When substitutional Na on the Sn site (Na_Sn) in rutile tin(IV) oxide (direction-averaged, defect charge -3, carrier-phonon scattering not included) is calculated with HSE06 (partly with r²SCAN force constants) + T-matrix and Boltzmann transport (remark: the same calculation in r2SCAN missed its lab check on dopants that give free carriers; the defect's scattering is probably a little low; the change in the bonds probably reaches beyond the atoms calculated), the defect density required to reduce the lattice thermal conductivity by 10% at 300 K is 2.1e+19 cm^-3 and the defect density required to reduce the lattice thermal conductivity by 50% at 300 K is 3.1e+20 cm^-3.
We ran rev-vdW-DF2 on CO on a C54 TiSi₂(131) surface terminated by both Si and Ti atoms (indexed with a < b < c) and found that its shortest C–Ti bond length between adsorbate and surface is 1.98 Å, its shortest C–Si bond length between adsorbate and surface is 2.25 Å, its shortest O–Ti bond length between adsorbate and surface is 2.03 Å and its C-O bond length of the adsorbed species is 1.26 Å.
When monoclinic TaNi₃ (relaxed using the r2SCAN functional, a the shortest axis and c the longest) is calculated with PBEsol + Boltzmann transport with a constant mean free path (remark: the same calculation in r2SCAN missed its lab check; the mean Hall coefficient's sign depends on the scattering that is assumed; so anisotropic that a polycrystal's value can lie far from the mean), the low-field ordinary Hall constant at 295 K, averaged over field directions (positive if hole-like) is -0.105 ×10⁻¹⁰ m³/C.
When gaseous Ni(MeCp)F (name: fluoro(methylcyclopentadienyl)nickel) is calculated with ωB97M-V//ωB97X-D3(BJ) (remark: the singlet is spin-contaminated, so the true gap is probably about twice this), the E(singlet) − E(triplet) is 0.53 eV.